Simulation summary

formula & case & functional & remark & quadrupole coupling C_Q of ¹⁷O [MHz] \\
\hline
a-InGaZnO$_4$ at a low density of 5.53 g/cm³ & O atom (bonded to 1 In, 1 Ga and 1 Zn at 1.85 to 2.08 Å), defect-free, quenched sample 4 & HSE06 on r²SCAN geometries & such values missed their lab check; a learned potential made the glass & 3.85 \\